Simulation summary

1. MgCdSe2 (P-4m2): r2SCAN meta-GGA lattice thermal conductivity in its best direction at 300 K by the Boltzmann equation in r2SCAN 8.09 W/(m K), rise in the lattice thermal conductivity in r2SCAN at 300 K with one isotope of each element 3.6 %